Calculations on Sr2ZnAs (space group Amm2) with r2SCAN+rVV10 yield a volume of 28.7 Å³ per atom.

With r2SCAN+rVV10, we obtain for Co3PdTe8 (space group C2/m) a volume of 23.1 Å³ per atom.